Q: What does r2SCAN give for W2Ru5GaB2 (P4/mbm, #127)?
A: The formation energy is -0.32 eV/atom.

Q: What does r2SCAN give for AlNbO4 (Pnc2)?
A: The formation energy is -3.05 eV/atom.

Q: What does r2SCAN+rVV10 give for PbSbSe2F (P4/nmm, #129)?
A: The formation energy is -1.05 eV/atom.

Q: What does r2SCAN+rVV10 give for C4H10I3NZr (P-1, #2)?
A: The formation energy is -0.39 eV/atom.